Computed values

Calculations on Sb substituting for Se in 2H-TaSe2 (P63/mmc) (1 in 16) with LDA (remark: doubtful: it includes the strain energy of another functional's geometry) yield a substitutional energy of 2.05 eV.

With r²SCAN, we obtain for Be_Mg in As₂Mg (I4₁22, No. 98) (substituted fraction x = 1/16) a substitutional energy of 1.38 eV.